DFT results

Formula; Symmetry; Functional; Volume [Å³/atom]
B₃Be₂O₂₄P₇; P2/c; r²SCAN+rVV10; 10.1